Calculated properties

compound  symmetry  case  theory  result
KSbTe₂  R3̄m  temperature: 300, carriers: holes, doping: 19  r²SCAN  mobility of holes at 300 K by AMSET along the second-best axis 10 cm²/(V s); holes' deformation potential 2.2 eV; electronic permittivity, as AMSET was given it 11.8
CaGa₂N₂ (calcium gallium nitride)  R3̄m  temperature: 300, carriers: holes, doping: 18  r²SCAN  mobility of holes at 300 K by AMSET along the second-best axis 69 cm²/(V s); share of polar phonons in the pure crystal's scattering of holes at 300 K 93 %; mobility with 10¹⁸ holes per cm³ at 300 K by AMSET 193 cm²/(V s); conductivity with 10¹⁸ holes per cm³ at 300 K by AMSET 31 S/cm; peak figure of merit with holes at 300 K for an assumed lattice 0.29; holes' deformation potential 3.4 eV
beta-magnesium hydride  Pa3̄  temperature: 300, carriers: holes, doping: 19  r²SCAN  mobility of holes at 300 K by AMSET along the second-best axis 74 cm²/(V s); share of polar phonons in the pure crystal's scattering of holes at 300 K 99 %; rate at which polar phonons scatter holes in the pure crystal at 300 K 32.3 per ps; mobility with 10¹⁹ holes per cm³ at 300 K by AMSET 80 cm²/(V s); conductivity with 10¹⁹ holes per cm³ at 300 K by AMSET 128 S/cm; peak figure of merit with holes at 300 K for an assumed lattice 0.16
YHSe  P6₃/mmc  temperature: 300, carriers: holes, doping: 19  r²SCAN  mobility of holes at 300 K by AMSET along the second-best axis 182 cm²/(V s); share of polar phonons in the pure crystal's scattering of holes at 300 K 100 %; rate at which polar phonons scatter holes in the pure crystal at 300 K 47.8 per ps; mobility with 10¹⁹ holes per cm³ at 300 K by AMSET 141 cm²/(V s); conductivity with 10¹⁹ holes per cm³ at 300 K by AMSET 226 S/cm; peak figure of merit with holes at 300 K for an assumed lattice 0.20
CaSnTe₂ (calcium tin telluride)  R3̄m  temperature: 300, carriers: holes, doping: 19  r²SCAN  mobility of holes at 300 K by AMSET along the second-best axis 99 cm²/(V s); holes' deformation potential 2.6 eV; electronic permittivity, as AMSET was given it 10.9